[r2SCAN+rVV10 on rescaled r2SCAN geometries] TaSi2 (tantalum disilicide) (P6222, No. 180), C_{i} diffusion (remark: not checked against measurements): [001] migration barrier ΔE_mig without zero-point vibrational energy (ZPVE) = 0.79 eV, ZPE-corrected migration barrier in the [001] direction (ZPE from r2SCAN) = 0.75 eV
[r2SCAN meta-GGA] Re (rhenium) (P63/mmc, No. 194), F_{i} diffusion (remark: not checked against measurements; reaching this path from the most stable site may cost more): [001] migration barrier ΔE_mig without zero-point vibrational energy (ZPVE) = 0.95 eV, zero-point-corrected activation energy for migration in the [001] direction = 0.93 eV
[r2SCAN+rVV10 on rescaled r2SCAN geometries] Ti2N (P42/mnm), Ar migration by the interstitial mechanism (remark: not checked against measurements; in at least one functional the barrier is too small to resolve): [001] migration barrier ΔE_mig without zero-point vibrational energy (ZPVE) = 0.03 eV, ZPE-corrected migration barrier in the [001] direction (ZPE from r2SCAN) = 0.03 eV
[r2SCAN meta-GGA] Mo2C (dimolybdenum carbide) (Pbcn, No. 60), N_{i} diffusion, resting state: N_C + kicked-out C (remark: not checked against measurements; the lowest interstitial has a host atom off its site, which may take a high barrier to reach; in the undisturbed crystal it would dissolve less, bind to vacancies more strongly and perhaps move faster; reaching this path from the most stable site may cost more): [001] migration barrier ΔE_mig without zero-point vibrational energy (ZPVE) = 1.53 eV, zero-point-corrected activation energy for migration in the [001] direction = 1.51 eV